Computed values

## NaBiS2 (R-3m), at 1.5 GPa
GGA-PBEsol results
change in volume: -3.192 %

## CuRu3 (R-3m)
GGA-PBEsol results
remark: doubtful
mean Fermi velocity: 4.984 10⁵ m/s

## WMo3N4 (P-3m1), under uniaxial strain of -2.25% in the [0001] direction
GGA-PBEsol results
density of states within about 0.2 eV of the Fermi level: 0.363 states/eV per atom
energy relative to the unstrained cell: 11.93 meV/atom
uniaxial stress, positive in tension: -16.63 GPa

## PtCu4 (Immm)
GGA-PBEsol results
lowest optical phonon at the zone centre (negative if imaginary): 86.87 cm⁻¹